monocation [Ce(H₂PO₄)₂(H₂O)₆]⁺ in water solution, square antiprismatic, doublet, ligand bound by 2 phosphoryl O, protonated at phosphoryl O ×4; ligand, in any protonation state: phosphate by B3LYP-D4/C-PCM with 12 explicit outer waters -> average Ce–O(phosphoryl) bond length 2.434 Å, mean Ce–O(water) bond distance 2.616 Å, number of H-bonds donated to outer-shell waters 11, total number of HBs accepted from the outer solvating waters 9